Compound, System, Method, Remark, Result
bare Ru(0001), "reaction Ru(EtCp)2 → C14H17Ru* + H* (by C-H scission; Ru(EtCp)2 = bis(ethylcyclopentadienyl)ruthenium) at a full inhibitor layer of hexafluoroacetylacetone (enol) (bound by Hhfac → C5HO2F6* + ½ H2; 2.5 per nm²), 1.57 nm² cell, gas at 10 Pa", transition-state theory on optB88-vdW//r2SCAN+rVV10, "not checked against measurements; assumes that the H is carried off; the inhibitors move aside, over an unknown barrier; with estimated vibrations", "log10(r_net / s⁻¹) per site at 150 °C, competing reactions neglected 0.2; log10(r_net / s⁻¹) per site at 250 °C, competing reactions neglected -0.2; log10(r_net / s⁻¹) per site at 350 °C, competing reactions neglected -0.4"
"methylated a-SiO2 slab modeling SiOCH, bearing 2.8 Si-CH3 groups and 1.4 OH groups per nm²", "reaction O-H* + Si(nBu)(OH)3 → O-Si(nBu)(OH)2* + H2O (Si(nBu)(OH)3 = butyltrihydroxysilane), 1.45 nm² supercell, gas pressure 10 Pa", transition-state theory on ωB97M-V//r2SCAN+rVV10, r2SCAN+rVV10 missed its lab check on sticking probabilities; one patch of a glass that a learned potential made; the slab may have a lower form; with estimated vibrations, "log10(r_net / s⁻¹) per site at 150 °C, competing reactions neglected -6.8; log10(r_net / s⁻¹) per site at 250 °C, competing reactions neglected -6.1; log10(r_net / s⁻¹) per site at 350 °C, competing reactions neglected -5.7; log10(r_net / s⁻¹) per site at 450 °C, competing reactions neglected -5.3"